Calculated properties

* NiFeZr2Sb2 [I-42d], temperature: 600, doping: 21: r2SCAN's bands with HSE06's correction to the gap (with spin-orbit coupling) computed bandgap including spin-orbit coupling (negative if the bands overlap) 0.94 eV